{"compound": "β-Si₃N₄", "system": "Pd replacing Si, charge -1, spin 3/2, about Cs symmetry, nucleus: Pd with 4 N at 1.95 to 2.03 Å, part of the defect and with the most spin", "method": "DD-PBE0 on HSE06 geometries", "remark": "transition-metal guests' couplings missed their lab check; the ground state is unsure; the orbital term is left out, and may be large", "axial term (A∥ − a)/2 of the hyperfine interaction with the palladium-105 nucleus [MHz]": -6.47}
{"compound": "monoclinic HfO₂", "space_group": "P2₁/c", "system": "Pd replacing Hf, charge +2, spin 1, about C1 symmetry, nucleus: Pd with 6 O at 1.94 to 2.10 Å, part of the defect, 2.0 Å from the atom with the most spin", "method": "hybrid DFT (HSE06)", "remark": "transition-metal guests' couplings missed their lab check; the orbital term is left out, and may be large", "axial term (A∥ − a)/2 of the hyperfine interaction with the palladium-105 nucleus [MHz]": 1.95}